First-principles data

formula	space group	system	method	calculated VBM–CBM gap [eV]
ScSbS	P4/nmm	+4.5% uniaxial strain along [001], other dimensions held	HSE	0.0